DFT results

formula	space group	case	functional	result
FeCo$_{2}$B(201)	Pnma	-	DFT (r2SCAN)	surface energy per unit area 2.63 J m-2
BaCo$_{2}$Ge$_{2}$(103)	I4/mmm	spin polarization neglected	DFT (PBEsol)	electron work function 3.65 eV